Computed values

Within r2SCAN+rVV10, Sn2NiF6 [P-3] (spins alternating (10-11) planes) is found to have a crystallographic density Dx of 5.478 g/cm3 and a ⟨dNN⟩ of 2.079 Å.
FrCrF6 [R-3m] (spins alternating (0001) planes) was studied in DFT-r2SCAN, where its crystallographic density Dx equals 4.473 g/cm3 and its ⟨dNN⟩ equals 1.952 Å.
Within DFT-r2SCAN, CuNi5P [P4/mmm] is found to have a crystallographic density Dx of 8.310 g/cm3, a ⟨dNN⟩ of 2.292 Å, a lattice parameter a of 3.549 Å, a c of 6.156 Å and an avg. 1NN shell distance (Ni site) of 2.386 Å.
Within DFT-PBEsol, Au9ZnGa2 [P4/mmm] is found to have a crystallographic density Dx of 16.34 g/cm3, a ⟨dNN⟩ of 2.858 Å, a lattice parameter a of 4.046 Å, a c of 12.28 Å and a mean Au-site bond distance (CN = 12) of 2.872 Å.
Sn2Cu2Rb3Cs [Pm] was studied in DFT-PBEsol, where its crystallographic density Dx equals 4.087 g/cm3, its ⟨dNN⟩ equals 3.071 Å, its lattice parameter a equals 6.206 Å, its lattice parameter b equals 6.720 Å, its c equals 7.969 Å and its angle between the a and c axes of the conventional cell equals 112.8 deg.
ZrRu3N4 [Cmmm] was studied in DFT-PBEsol, where its crystallographic density Dx equals 9.330 g/cm3, its ⟨dNN⟩ equals 2.116 Å, its lattice parameter a equals 5.650 Å, its lattice parameter b equals 8.663 Å, its c equals 3.276 Å and its mean Ru-site bond distance (CN = 6) equals 2.139 Å.
AlTiN2 [Cm] was studied in DFT-r2SCAN, where its crystallographic density Dx equals 4.058 g/cm3, its ⟨dNN⟩ equals 1.930 Å, its lattice parameter a equals 8.373 Å, its lattice parameter b equals 6.808 Å, its c equals 7.212 Å and its angle between the a and c axes of the conventional cell equals 125.0 deg.
CuAg2NTe4 [P-42_1m] was studied in DFT-r2SCAN, where its crystallographic density Dx equals 6.524 g/cm3, its ⟨dNN⟩ equals 2.409 Å, its lattice parameter a equals 6.226 Å and its c equals 10.55 Å.
Within DFT-PBEsol, TcCaBa2O6 [I4/m] is found to have a crystallographic density Dx of 5.926 g/cm3, a lattice parameter a of 5.863 Å, a c of 8.293 Å and a mean Tc-site bond distance (CN = 6) of 1.905 Å.
Zr5Se4 [I4/m] was studied in DFT-r2SCAN, where its crystallographic density Dx equals 6.406 g/cm3, its ⟨dNN⟩ equals 2.775 Å, its lattice parameter a equals 10.46 Å, its c equals 3.662 Å and its avg. 1NN shell distance (Zr site) equals 3.122 Å.
Within DFT-HSE06, Cs2KYBr6 [Fm-3m] (+2.4% biaxial strain in the (001) plane) is found to have a crystallographic density Dx of 3.335 g/cm3, a ⟨dNN⟩ of 3.112 Å, a smallest first-neighbour distance of potassium of 3.126 Å, a largest K–ligand distance in the first coordination shell of 3.269 Å and a strain component in the direction normal to (001) of -0.625 %.
Bi2Se2Te [I4/mmm] was studied in DFT-r2SCAN, where its crystallographic density Dx equals 7.611 g/cm3, its ⟨dNN⟩ equals 3.053 Å, its lattice parameter a equals 4.818 Å, its c equals 13.22 Å and its mean Se-site bond distance (CN = 4) equals 2.856 Å. Experimentally, Bi2Se2Te (tetradymite structure, R-3m) has a density of 7.94 g/cm³ (from X-ray cell).
Within DFT-r2SCAN, Nb6PdGa [P-3] is found to have a crystallographic density Dx of 8.861 g/cm3, a ⟨dNN⟩ of 2.647 Å, a lattice parameter a of 7.312 Å and a c of 8.906 Å.
CoFeV10 [I4/mmm] was studied in DFT-r2SCAN (remark: doubtful), where its crystallographic density Dx equals 6.723 g/cm3, its ⟨dNN⟩ equals 2.548 Å, its lattice parameter a equals 4.168 Å, its c equals 17.75 Å and its avg. 1NN shell distance (V site) equals 2.706 Å.
Within r2SCAN+D3(BJ), C14H12N2Te4 [P-1] (at 2 GPa) is found to have a crystallographic density Dx of 3.243 g/cm3, a ⟨dNN⟩ of 1.238 Å and an avg. 1NN shell distance (Te site) of 2.084 Å.
MnHgMg2Te4 [P3m1] was studied in DFT-HSE06 (remark: not the ground state), where its crystallographic density Dx equals 4.984 g/cm3, its ⟨dNN⟩ equals 2.795 Å, its lattice parameter a equals 4.588 Å, its c equals 14.88 Å and its mean Mn-site bond distance (CN = 4) equals 2.784 Å.
Within r2SCAN+D3(BJ), Ta2ReS3Se3 [Cm] is found to have a crystallographic density Dx of 8.123 g/cm3, a ⟨dNN⟩ of 2.463 Å, a lattice parameter a of 12.76 Å, a lattice parameter b of 3.316 Å, a c of 9.965 Å and an angle between the a and c axes of the conventional cell of 121.3 deg.
Within DFT-r2SCAN, Ni4BPb [P4/mmm] is found to have a crystallographic density Dx of 9.767 g/cm3, a ⟨dNN⟩ of 2.186 Å, a lattice parameter a of 3.428 Å, a c of 6.550 Å and a mean Pb-site bond distance (CN = 8) of 2.705 Å.
SnCdPb2Te4 [Imma] (ordered Imma structure with 46% unlike-atom pairs) was studied in DFT-r2SCAN, where its crystallographic density Dx equals 7.394 g/cm3, its ⟨dNN⟩ equals 3.145 Å, its lattice parameter a equals 9.013 Å, its lattice parameter b equals 9.032 Å and its c equals 12.76 Å.
Within DFT-HSE06, Ta2PbK2O7 [I4/mmm] is found to have a crystallographic density Dx of 7.236 g/cm3, a ⟨dNN⟩ of 2.150 Å, a lattice parameter a of 3.987 Å, a c of 21.93 Å and a mean Pb-site bond distance (CN = 12) of 2.803 Å.
Within rVV10, CH4N2S [P2_12_12] is found to have a crystallographic density Dx of 1.482 g/cm3, a ⟨dNN⟩ of 1.151 Å, a lattice parameter a of 3.990 Å, a lattice parameter b of 7.784 Å, a c of 5.491 Å and an avg. 1NN shell distance (S site) of 1.716 Å.
Ga2InSc2N5 [P1] was studied in DFT-PBEsol, where its crystallographic density Dx equals 6.358 g/cm3 and its ⟨dNN⟩ equals 2.108 Å.
Within DFT-HSE06, TaNi2LaO6 [R3] is found to have a crystallographic density Dx of 7.473 g/cm3, a ⟨dNN⟩ of 2.021 Å, a lattice parameter a of 5.352 Å, a c of 14.33 Å and a mean La-site bond distance (CN = 6) of 2.456 Å.
Within DFT-r2SCAN, Ni7Mn [P-6m2] is found to have a crystallographic density Dx of 8.857 g/cm3, a ⟨dNN⟩ of 2.456 Å, a lattice parameter a of 4.990 Å, a c of 4.050 Å and a mean Mn-site bond distance (CN = 12) of 2.502 Å.
BaAgAlGa2 [Imm2] was studied in DFT-r2SCAN, where its crystallographic density Dx equals 5.961 g/cm3, its ⟨dNN⟩ equals 2.824 Å, its lattice parameter a equals 4.438 Å, its lattice parameter b equals 4.469 Å, its c equals 11.56 Å and its mean Al-site bond distance (CN = 4) equals 2.685 Å.
Within HSE06+D3, BiPTe3 [R3m] is found to have a crystallographic density Dx of 7.054 g/cm3, a ⟨dNN⟩ of 2.883 Å, a lattice parameter a of 4.112 Å, a c of 30.03 Å and a mean P-site bond distance (CN = 6) of 2.820 Å.
SmNi3B2 [P6/mmm] was studied in DFT-PBEsol, where its crystallographic density Dx equals 8.732 g/cm3, its ⟨dNN⟩ equals 2.225 Å, its lattice parameter a equals 5.089 Å, its c equals 2.951 Å and its mean Ni-site bond distance (CN = 4) equals 2.082 Å.
CdMg3S4 [I-42m] was studied in DFT-HSE06, where its crystallographic density Dx equals 2.793 g/cm3, its ⟨dNN⟩ equals 2.460 Å, its lattice parameter a equals 5.714 Å, its c equals 11.42 Å and its mean Mg-site bond distance (CN = 4) equals 2.450 Å.
RhTl2Cl2Br4 [C2/m] was studied in DFT-r2SCAN, where its crystallographic density Dx equals 5.971 g/cm3, its ⟨dNN⟩ equals 2.566 Å, its lattice parameter a equals 11.76 Å, its lattice parameter b equals 7.210 Å, its c equals 7.417 Å and its angle between the a and c axes of the conventional cell equals 127.1 deg.
TiZr4LuGe4 [P4/m] was studied in DFT-r2SCAN, where its crystallographic density Dx equals 7.530 g/cm3, its ⟨dNN⟩ equals 2.725 Å, its lattice parameter a equals 7.147 Å, its c equals 3.791 Å and its mean Lu-site bond distance (CN = 4) equals 2.834 Å.
Zn4LaBa3 [P4/mmm] was studied in DFT-r2SCAN, where its crystallographic density Dx equals 5.311 g/cm3, its ⟨dNN⟩ equals 3.381 Å, its lattice parameter a equals 3.987 Å, its c equals 15.98 Å and its avg. 1NN shell distance (Zn site) equals 3.393 Å.
Co3Mn [P6_3/mmc] was studied in DFT-PBEsol (remark: doubtful), where its crystallographic density Dx equals 9.438 g/cm3, its ⟨dNN⟩ equals 2.415 Å, its lattice parameter a equals 4.903 Å, its c equals 3.917 Å and its mean Co-site bond distance (CN = 12) equals 2.433 Å.